HSE06 predicts that a Mg-on-Ge substitution in zinc-blende GeSi [No. 216] (ordered model, charge -2) has an on-site force constant of Mg (in any direction) of 8.9 eV/Å². HSE06 predicts that interstitial Mg in c-BN (charge +2) (remark: from a small supercell, whose images affect the defect strongly) has an on-site force constant of Mg (in any direction) of 49.7 eV/Å².